compound  space group  functional  result  experiment
monoclinic GaHPo  Cm, No. 8  r2SCAN+rVV10  mean electron effective mass 0.27 electron masses  -
tetragonal FeIrRhV  I-4m2, No. 119  DFT (r2SCAN)  field gradient Vzz (V) 0.84 ×10²¹ V/m²; field gradient's asymmetry (V) 0.00; quadrupole coupling size (V) 1.06 MHz; highest NQR line (V) 0.227 MHz; field gradient Vzz (Fe) 1.83 ×10²¹ V/m²; field gradient's asymmetry (Fe) 0.00  -
Zn3(PO4)2·4H2O  P-1  DFT (r2SCAN)  energy above hull 0.0 meV/atom; cohesive energy 4.18 eV/atom; density 3.31 g/cm³  density 3.31 g/cm³ (parahopeite, single crystal)
monoclinic Cr2O11Te4  P21/c, No. 14  r2SCAN+U  hole mass (along b) 6.6 m_e; hole mass (at 3° from c) 8.3 m_e; hole mass (at 3° from the normal to the bc plane) 44 m_e  -